## reaction Ni(CH3N(CH3)CH2C(CH3)O)(dmap)* → Ni(dmap)* + CH3N(CH3)CH2C(CH3)O* on Si-terminated NiSi2(111), dmap: 1-dimethylamino-2-propoxide
RPBE//rev-vdW-DF2 results
remark: this method puts whole depositions too far uphill
reaction energy E_rxn, non-interacting separate adsorbates: -1.33 eV

## elemental ruthenium (Ru) (space group P63/mmc, hexagonal), solute Au on the (0001) surface, unreconstructed, with the B step (close-packed, with a triangular microfacet), on the vicinal (01-19) surface with terraces 10.5 Å wide on average, between A and B steps in turn, one Au per 8.1 Å of step, with Au attached to the step as an adatom
DFT-PBEsol results
z − z(unrelaxed step edge): 0.05 Å
lateral offset from the unrelaxed step edge toward the lower terrace: 2.31 Å
closest Au-Ru contact: 2.67 Å

## Ca + Kr system (two neutral atoms in free space), lowest electronic state found, the interaction energy over the bare nuclei's repulsion
scalar-relativistic r2SCAN results
remark: not checked against measurements
ratio of the interatomic potential to the unscreened nuclear Coulomb repulsion at 0.25 Å: 0.190
ratio of the interatomic potential to the unscreened nuclear Coulomb repulsion at 0.3 Å: 0.149
ratio of the interatomic potential to the unscreened nuclear Coulomb repulsion at 0.35 Å: 0.120
ratio of the interatomic potential to the unscreened nuclear Coulomb repulsion at 0.4 Å: 0.0984
ratio of the interatomic potential to the unscreened nuclear Coulomb repulsion at 0.45 Å: 0.0782
ratio of the interatomic potential to the unscreened nuclear Coulomb repulsion at 0.5 Å: 0.0629

## amorphous Ta2O5 with 4.7 OH per nm², reaction O-H* + MoCl5 → O-MoCl4* + HCl, 1.27 nm² cell, gas at 10 Pa
transition-state theory on optB88-vdW//r2SCAN+rVV10 results
remark: r2SCAN+rVV10 missed its lab check on sticking probabilities; a higher saddle may lie on the way; one patch of a glass that a learned potential made; other bonds change too; the slab has a lower form; with estimated vibrations
log10 k_r (reverse reaction, k_r in s⁻¹) at 250 °C: 11.8
log10 of the reactive uptake coefficient at 250 °C: 0.0

## α-diarsenic triselenide, W interstitial defect (W_i)
DFT-HSE06 results
remark: a lower state may be missing; this method missed its lab check on levels
zero-phonon line for electron capture in charge state +1: 1.10 eV
lattice relaxation energy for electron capture by the +1 charge state: 0.15 eV
avg. phonon energy (e⁻ capture at q = +1): 19 meV
HR factor S, lower limit (e⁻ capture, charge state +1): 8.2
classical ΔE_b for nonradiative electron capture at charge +1: 1.44 eV
luminescence band maximum for radiative capture of an electron by the defect with charge +1: 0.94 eV

## gas-phase dissociative electron attachment e⁻ + AlMe2(Me-amd) → AlMe2⁻ + Me-amd, Me-amd: N,N'-dimethylacetamidinato
PBE0-D3(BJ)//ωB97X-D3(BJ) results
remark: not checked against measurements
thermochemical onset at 0 K: 4.18 eV

## clean Mo(110), reaction Mo(NtBu)2(NMe2)2 → Mo(NtBu)2(NMe2)* + NMe2* (Mo(NtBu)2(NMe2)2 = bis(tert-butylimido)bis(dimethylamido)molybdenum) at a full inhibitor layer of ethanol (bound by EtOH → C2H5O* + ½ H2; 5.9 per nm²), 1.54 nm² cell, gas at 10 Pa
transition-state theory on r2SCAN+rVV10 results
remark: not checked against measurements; an unconfirmed saddle; its electronic state is in doubt; the inhibitors move aside, over an unknown barrier; with estimated vibrations
log10 of the pre-exponential factor for the reaction from the adsorbed state in s⁻¹ at 250 °C: 8.5
log10 of the rate constant from the adsorbed state in s⁻¹ at 250 °C: -19.0

## Ta3 cluster on Al(111), lowest form found, unreacted with the surface
RPBE results
remark: the same calculation in r2SCAN+rVV10 missed its lab check
energy per atom to break the cluster up completely into isolated adatoms on the surface: 1.63 eV
ΔE per atom relative to bulk metal: 1.82 eV
per-atom atomization energy of the supported cluster, to free atoms and the bare surface: 5.65 eV

## α-quartz silicon(IV) oxide, Pb atom occupying a Si lattice site (Pb_Si), net spin 1 μB at charge -1 and 0 μB at charge -2
HISS results
remark: other motions may carry the capture; one vibration describes it poorly; such barriers missed their lab check, and real ones can be far lower
E_b (Marcus), electron capture, q = -1: 0.20 eV

## hydroxylated monoclinic HfO2(-111) slab with a terminal OH density of 2.3 nm⁻² and a bridging OH density of 2.3 nm⁻², reaction HfCl4 → HfCl3* + Cl*, 1.31 nm² cell
r2SCAN+rVV10 results
remark: other bonds change too
net Bader charge of the reacting O atom at the TS: -1.40 e
net Bader charge of the reacting Cl atom at the TS: -0.69 e

## Ti-doped InGaZnO4 (R3m, 4% of Ga sites, 4.9×10²⁰ cm⁻³), crystal with Ga and Zn in separate layers, periodic array of neutral dopants, at the undoped r2SCAN lattice, no spin-orbit coupling
DFT-r2SCAN results
remark: not checked against measurements
E_F relative to the CB edge (undoped host, equal number of excess electrons, jellium countercharge): 0.789 eV

## SiCl* on Ni/Si-terminated NiSi(111), 1.16 nm² cell
rev-vdW-DF2 results
remark: the surface itself rearranges
Φ at 5.2 adsorbates per nm²: 5.31 eV
mean Bader charge per adsorbate at 5.2 per nm²: 0.01 e

## gaseous V(SiH3)3⁻, quartet, anion of: tris(silyl)vanadium
ωB97X-D3(BJ) results
shortest V–Si bond length (central atom to ligand): 2.555 Å
longest center-to-ligand V–Si distance: 2.644 Å
minimum bond angle θ(Si–V–Si): 99 °
∠(Si–V–Si)_max: 156 °

## isolated Pt_ad on pseudomorphic Pt_2ML/Ir(111)
transition-state theory on PBEsol with r2SCAN+rVV10's prefactor results
remark: not checked against measurements; the added element's arrangement is assumed
surface-diffusion hop rate per path, lowest-barrier direction, 25 °C: 9e+07 s⁻¹
surface-diffusion hop rate per path, lowest-barrier direction, 100 °C: 6.6e+08 s⁻¹
surface-diffusion hop rate per path, lowest-barrier direction, 250 °C: 6.4e+09 s⁻¹
surface-diffusion hop rate per path, lowest-barrier direction, 400 °C: 2.3e+10 s⁻¹

## ZnInGaO4 (space group R3m), P on Zn's site, ordered model, charge +3, no free-carrier scattering, 1e20 defects/cm³
PBEsol (partly with r2SCAN force constants) + T-matrix and Boltzmann transport results
remark: the same calculation in r2SCAN missed its lab check on dopants that give free carriers; the real, disordered material conducts heat much less well
mean rate of pure mass-difference scattering of phonons by defects at 0.5 THz: 0.0015 ns⁻¹
mean rate of pure mass-difference scattering of phonons by defects at 1 THz: 0.025 ns⁻¹
mean rate of pure mass-difference scattering of phonons by defects at 1.5 THz: 0.13 ns⁻¹
mean rate of pure mass-difference scattering of phonons by defects at 2 THz: 0.51 ns⁻¹
mean rate of pure mass-difference scattering of phonons by defects at 3 THz: 7.0 ns⁻¹
mean rate of pure mass-difference scattering of phonons by defects at 4 THz: 17 ns⁻¹

## H-terminated Si(100)-(2×1) (one H per dimer atom), C atom (in C5H9O2; bonded to 3 H and C; one of 2 alike) of reacted acetylacetone (enol) (turned into C5H9O2 (with H from the slab, on Si)), coverage 0.85 per nm²
PBEsol ΔSCF on r2SCAN+rVV10 geometries results
remark: not checked against measurements; other products may be lower
C 1s core-level shift with respect to C bound to 3 H and one C in gas-phase acetylacetone, 1.50 Å from its non-hydrogen neighbour: -1.67 eV